Calculations on Ba2OsRhO6 in R-3, rhombohedral with MACE-MPA-0 (machine-learned potential) yield a cell volume per atom of 13.9 Å3/atom.

Calculations on In2BSb3 in I-4m2, tetragonal with DFT-PBEsol yield a cell volume per atom of 28.3 Å3/atom.

Calculations on TaRuCo in P63/mmc, hexagonal with MACE-MPA-0 (machine-learned potential) yield a cell volume per atom of 14.1 Å3/atom.

Calculations on SrAs2S4 in P1, triclinic with DFT-PBEsol yield a cell volume per atom of 24.9 Å3/atom.

Calculations on W3SiO8 in C222 with DFT (r2SCAN) yield a cell volume per atom of 10.7 Å3/atom.

Calculations on RuBiPb in Fdd2 with DFT-PBEsol yield a cell volume per atom of 23.8 Å3/atom.

Calculations on Ra4Mg4SbP3H4 in P3m1 with SOGGA yield a cell volume per atom of 22.5 Å3/atom.

Calculations on LaCdIn2Al4 in P4/mmm with WC yield a cell volume per atom of 23.1 Å3/atom.